{"compound": "V_In near the Al₂O₃/In-terminated InP(001) interface", "system": "9.4 Å into the InP from interface 2, the lower cation-terminated (001) face of InP against Al2O3, at a site bonded to 4 P", "method": "HSE06", "remark": "one site in one model; a metastable level; the defect moves or rebonds away from this site; this method missed its lab check; includes rebonding", "defect transition level above the valence band of InP for charge 0 → +1, without lattice relaxation after the transition [eV]": 0.88, "energy gained by relaxing the defect in charge state +1 from the geometry of charge state 0 [eV]": 0.35, "ΔQ (+1/0) [amu^½ Å]": 26.5}